Ca₃N₂ (calcium nitride) (P1̄, no. 2) | PBEsol | ΔEf -0.81 eV per atom [experimental value: Ca3N2 (hexagonal): formation enthalpy = -432 kJ/mol]
Sc4ZrN5 (I4/mmm) | r2SCAN | ΔEf -2.16 eV per atom
Fr₂AgVSe₄ (francium silver vanadium selenide) (Fddd, no. 70) | r2SCAN+rVV10 | ΔEf -1.01 eV per atom
Bi₁₅Te₂₂ (bismuth telluride) (Cm, no. 8) | r2SCAN+rVV10 | ΔEf -0.19 eV per atom
PbY₂O₅ (lead yttrium oxide) (Pnma, no. 62) | r2SCAN | ΔEf -2.75 eV per atom
Sb₄As₂Te₂Se (P3̄m1, no. 164) | r2SCAN+rVV10 | ΔEf -0.08 eV per atom
Li5Zn2N3 (R3m) | r2SCAN | ΔEf -0.44 eV per atom
Na₂InTi(PO₄)₃ (Cc, no. 9) | r2SCAN+rVV10 | ΔEf -2.56 eV per atom
Y₅NbWO₁₂ (yttrium niobium tungsten oxide) (C2, no. 5) | r2SCAN | ΔEf -3.49 eV per atom
MgAlTaWN₄ (Pmn2₁, no. 31) | r2SCAN | ΔEf -1.22 eV per atom
CoO₂ (cobalt oxide) (I4₁/amd, no. 141) | r2SCAN+U | ΔEf -0.79 eV per atom
Bi₁₂In₁₉IrO₄₈ (bismuth indium iridium oxide) (R3̄, no. 148) | r2SCANh | ΔEf -1.49 eV per atom
Mg₃Zn₅Pt₄O₁₆ (magnesium zinc platinum oxide) (Cm, no. 8) | HSE06 | ΔEf -1.40 eV per atom
Rb₂Y₃BO₄N₂ (R3̄m, no. 166) | r2SCAN | ΔEf -2.49 eV per atom
Sr₅Ca₂Mg₄O₅N₄ (R3m, no. 160) | r2SCAN | ΔEf -1.97 eV per atom
BaLa2GeS2 (P-3m1) | r2SCAN+rVV10 | ΔEf -1.95 eV per atom
intermetallic SrZn₁₂ (Fm3̄c, no. 226) | r2SCAN | ΔEf -0.22 eV per atom
Li2Mg5Ti3O5N3F2 (P4/mmm) | r2SCAN | ΔEf -2.67 eV per atom
SnSiO₄ (I4₁/amd, no. 141) | HSE06 | ΔEf -2.13 eV per atom
CaTi₂O₄ (calcium titanium oxide) (Cmcm, no. 63) | r2SCAN | ΔEf -3.25 eV per atom
Be4Ga4SbAs3Te4 (P2221) | r2SCAN+rVV10 | ΔEf -0.39 eV per atom
Lu₂OF₄ (P4₂/m, no. 84) | r2SCAN | ΔEf -4.15 eV per atom
Nb15VAl7SiC8 (P3m1) | r2SCAN | ΔEf -0.59 eV per atom
Ag₂₇In₄P (silver indium phosphide) (Pm3̄m, no. 221) | r2SCAN | ΔEf 0.00 eV per atom